Simulation summary

Task: estimate the DD-PBE0 result for ordered In0.5Ga0.5Se (#156).
Answer: computed minimum direct energy gap 1.359 eV

Task: estimate the MS2 result for CuMgF4 (#14).
Answer: largest on-site spin moment 0.802 Bohr magnetons

Task: estimate the SevenNet-0 (machine-learned potential) result for SnNb2Ti (#40).
Answer: softest optical mode frequency at q = 0 (negative if unstable) 95.14 1/cm

Task: estimate the DFT-HSE06 result for LiRh2Zr (#123) ([110], [001] shear strain component = +1.2%).
Answer: computed bandgap 0.00 eV

Task: estimate the PET-OMat-S (machine-learned potential) result for Pt2ScYMg (#119) (+1% biaxial strain parallel to (001)).
Answer: softest optical mode frequency at q = 0 (negative if unstable) 57.86 1/cm

Q: What does OFR2 give for PdPtCa2 (#225) (remark: doubtful)?
A: The mean Fermi speed is 5.539 10⁵ m/s.

Q: What does DFT-PBEsol give for Cu2MgSiSe4 (#31) (uniaxial strain ε = -2.4% along [010])?
A: The softest optical mode frequency at q = 0 (negative if unstable) is 40.48 1/cm.

Task: estimate the PET-MAD-S 1.6 (machine-learned potential) result for ordered Sn0.5Ge0.2Si0.3 (#160) (at 2 GPa).
Answer: softest optical mode frequency at q = 0 (negative if unstable) 27.63 1/cm